Simulation summary

## rhombohedral Hg5Be2Te7 (R-3m)
PET-OMat-S (machine-learned potential) results
remark: without LO-TO splitting
top optical phonon: 284 cm-1

## tetragonal B4NPAs2 (P-4m2)
AM05 results
remark: doubtful: the gap is so narrow that the bands may be inverted
hole mass (harmonic mean over directions): 0.273 m_e

## LiNbO3-type ZnSnO3 (R3c), -0.75% biaxial strain in the (11-20) plane
PBEsol+D3(BJ) results
remark: doubtful
hole mass (harmonic mean over directions): 2.840 m_e

## tetragonal LiHg2InSe2S2 (P-4), under biaxial strain of -1% in the (001) plane
PBEsol results
mean electron mass: 0.10 m_e

## monoclinic C34H16 (P2_1/c)
SCAN+rVV10 results
calculated band gap: 1.57 eV

## Sc2GeAt2 (R-3m), -3% biaxial strain in the (0001) plane
r²SCAN+D3(BJ) results
strain normal to the (0001) plane: 1.733 %

## LiLa2AuO2Te2 (P-4m2), on the lattice of LiLa2AuO2Se2
RS-DDH results
calculated smallest direct gap: 2.059 eV

## orthorhombic Ta5CoRu5Pt (Imm2)
r²SCAN+rVV10 results
density of states within about 0.4 eV of the Fermi level: 0.712 states/eV per atom

## tetragonal VAs (vanadium monoarsenide) (I4_1md)
rev-vdW-DF2 results
energy of formation: -0.48 eV/atom

## C20H20F6O4PS12 (P-1)
PBEsol+D3 results
density of states within about 0.4 eV of the Fermi level: 0.069 states/eV per atom

## tetragonal Fe6GaGe (P4/mmm), under biaxial strain of +1.5% in the (001) plane
rSCAN results
density of states within about 0.2 eV of the Fermi level: 0.439 states/eV per atom
spin polarisation near the Fermi level: 9.13 %
largest spin moment on one atom: 2.632 μB
energy relative to the unstrained cell: 1.878 meV/atom
mean in-plane stress, positive in tension: 1.882 GPa

## triclinic Cu3AgHf2S4Se2 (P1)
LC-ωPBE results
calculated smallest direct gap: 6.453 eV

## rhombohedral Ag4Co3IrTe8 (R-3m), -3% (0001) biaxial strain, out-of-plane dimension fixed
r²SCAN results
mean distance to the nearest neighbour: 2.557 Å
shortest distance from Ag to its first shell of neighbours: 2.633 Å
longest distance from Ag to its first shell of neighbours: 2.651 Å

## tetragonal Hf6Ga2Si (P4/mmm)
r²SCAN results
density: 10.77 g/cm³
mean distance to the nearest neighbour: 2.696 Å
lattice constant a: 4.760 Å
lattice constant c: 8.430 Å
mean distance from the Si site to its 6 nearest neighbours: 2.410 Å

## Ni2AgCuIn8 (P422)
PBEsol results
remark: without LO-TO splitting
top optical phonon: 200 cm-1

## MgBeZn4S6 (Cm), +2% uniaxial strain along [100], other dimensions held
evGW0@r²SCAN results
calculated band gap: 4.33 eV

## HfZr2NbTe8 (P2/m)
rVV10 results
volume: 30.3 Å³/atom

## tetragonal ScCr2Ge2 (I4/mmm), under biaxial strain of -0.5% in the (001) plane
HSEsol results
density of states within about 0.2 eV of the Fermi level: 0.255 states/eV per atom
largest spin moment on one atom: 3.458 μB
energy relative to the unstrained cell: 0.476 meV/atom
mean in-plane stress, positive in tension: -0.932 GPa

## trigonal SnZnSSe (P3m1), under biaxial strain of +2% in the (0001) plane
DD-RSH-CAM results
calculated band gap: 1.46 eV

## trigonal HfVPb3S10 (P3m1), at the lattice parameters of HfVSn3S10
r²SCAN+D3(BJ) results
calculated band gap: 0.00 eV

## Li2TlGaSe4 (C2)
PET-OMAD-S (machine-learned potential) results
volume: 24.8 Å³/atom

## hexagonal MnCo3 (P6_3/mmc)
PBEsol results
volume: 10.0 Å³/atom

## hexagonal Ti4GaC2S (P-6m2)
LDA+U results
volume: 12.9 Å³/atom

## ThRhAs (F-43m)
r²SCAN results
elastic constant C44: 25.68 GPa
Poisson's ratio (Hill average): 0.381
longitudinal speed of sound in a polycrystal: 4.179 km/s
transverse speed of sound in a polycrystal: 1.832 km/s
elastic Debye temperature: 217.0 K

## rhombohedral CuInSn6 (R-3), -1.2% axial strain in the [1-100] direction
BEEF-vdW results
density of states within about 0.2 eV of the Fermi level: 0.511 states/eV per atom

## rhombohedral Rb2KAu3Bi2 (R-3m)
r²SCAN results
hole mass (harmonic mean over directions): 0.433 m_e

## tetragonal LaSb (lanthanum monoantimonide) (P4/mmm), at the lattice parameters of PuSb
PBEsol results
lowest optical phonon at the zone centre (negative if imaginary): 114.2 cm⁻¹

## trigonal AgNa2Cl3 (P-3m1)
PBEsol results
elastic Debye temperature: 228.5 K

## Ba3SrPd4Te4 (C2), -0.75% biaxial strain in the (010) plane
revM11 results
calculated smallest direct gap: 5.264 eV

## In4Te2SeS (R3m), +2.25% biaxial strain in the (0001) plane
B3PW91 results
calculated smallest direct gap: 0.840 eV

## monoclinic PbGe4O9 (lead tetragermanate) (C2)
r²SCAN results
elastic Debye temperature: 416.2 K

## orthorhombic CoIn2 (Cmc2_1), at 7.5 GPa
HLE17 results
density of states within about 0.2 eV of the Fermi level: 0.564 states/eV per atom